DFT results

Q: What does harmonic transition-state theory on optB88-vdW//rev-vdW-DF2 give for the reaction Rh(EtCp)(chd)* → Rh(cyclo[C(CHCH3)CHCHCHCH])(chd)* + H* on Rh(111) precovered with 7.6 O per nm² (1.57 nm² cell, chd: 1,3-cyclohexadiene) (remark: the same calculation in rev-vdW-DF2 missed its lab check on clean surfaces' barriers; the layer has a lower arrangement that the search missed; the barrier may be too high, as the path starts above the reactants' lowest state; counts from the reactant's rearranged layer; the top may be too high, as its layer is in a higher form than the reactant's; the search may have missed a lower arrangement of the layer; any barrier to entering the layer is left out; may be too fast, as any rise to the separated fragments isn't counted)?
A: The log10 of the reaction probability per collision from the gas (300 °C, if the layer doesn't block it) is -0.3.

Task: estimate the harmonic transition-state theory on rev-vdW-DF2 result for the reaction RuCp2* → Ru(cyclo[CCHCHCHCH])(Cp)* + H* on Ru(0001) precovered with 7.5 CO per nm² (in-plane cell area 1.59 nm²) (remark: this method missed its lab check on clean surfaces' barriers; any barrier to entering the layer is left out; may be too fast, as any rise to the separated fragments isn't counted).
Answer: log10 of the reaction probability per collision from the gas (300 °C, if the layer doesn't block it) 0.0

Q: What does harmonic transition-state theory on rev-vdW-DF2 give for the reaction chd* → cyclo[CH2CHCHCHCHCH]* + H* on Mo(110) precovered with 2.3 acac per nm² (1.75 nm² cell, acac: acetylacetonate, chd: 1,3-cyclohexadiene) (remark: this method missed its lab check on clean surfaces' barriers; the layer has a lower arrangement that the search missed; any barrier to entering the layer is left out; may be too fast, as any rise to the separated fragments isn't counted)?
A: The log10 of the reaction probability per collision from the gas (300 °C, if the layer doesn't block it) is 0.0.

Q: What does harmonic transition-state theory on r²SCAN+rVV10//rev-vdW-DF2 give for the reaction Ir(CH2CHCHCH2)(Cp)* → Ir(CH2CHCHCH2)* + (Cp)* on Ir(111) precovered with 7.4 O per nm² (in-plane cell area 1.61 nm²) (remark: the same calculation in rev-vdW-DF2 missed its lab check on clean surfaces' barriers; any barrier to entering the layer is left out; DFT didn't follow the whole path; may be too fast, as any rise to the separated fragments isn't counted)?
A: The log10 of the reaction probability per collision from the gas (300 °C, if the layer doesn't block it) is -4.0.